At the r2SCAN level, Al3CuTi6 (#11) shows a largest spin moment within a sphere of 0.74 μB.

At the r2SCAN level, Mg23La6Ge (#225) shows a reflectance (450 nm) of 64 %, a reflectance (550 nm) of 67 %, a reflectance (633 nm) of 69 % and a reflectance (650 nm) of 68 %.

According to r2SCAN, AlBaH5 (#33) has a field gradient Vzz (Ba) of -2.81 ×10²¹ V/m², a field gradient's asymmetry (Ba) of 0.67, a quadrupole coupling size (Ba) of 16.0 MHz, a highest NQR line (Ba) of 8.60 MHz, a field gradient Vzz (Al) of -1.62 ×10²¹ V/m² and a field gradient's asymmetry (Al) of 0.24.

At the r2SCAN level, NbTiLaO6 (#163) shows an elastic constant (C11) of 280 GPa, an elastic constant (C12) of 141 GPa, an elastic constant (C13) of 96.0 GPa, an elastic constant (C33) of 170 GPa, an elastic constant (C44) of 53.0 GPa and an elastic constant (C15) of 26.6 GPa.

According to r²SCAN+U, K2Mn(SO4)2·2H2O (#2) has an elastic constant (C44) of 13.7 GPa, an elastic constant (C55) of 23.7 GPa, an elastic constant (C66) of 13.0 GPa, an elastic constant (C14) of 6.0 GPa, an elastic constant (C15) of -0.4 GPa and an elastic constant (C16) of -5.6 GPa.

According to r2SCAN, MgKP3O9 (#146) has a mean Bader charge (K) of 0.91 e, a mean Bader charge (Mg) of 1.79 e, a mean Bader charge (P) of 3.87 e and a mean Bader charge (O) of -1.59 e.

At the r2SCAN level, Ga2Pt7Sr3 (#166) shows a colour CIELAB (L*) of 82, a colour CIELAB (a*) of -2, a colour CIELAB (b*) of 3 and a colour CIELAB (C*) of 3.

According to r²SCAN+U, Li2MgMnF6 (R3) has an electrons per atom (filled shells, Mn 3d) of 5.1, a band centre from the valence band top (filled shells, Mn 3d) of -1.56 eV, an electrons per atom (filled shells, F 2p) of 5.8 and a band centre from the valence band top (filled shells, F 2p) of -4.13 eV.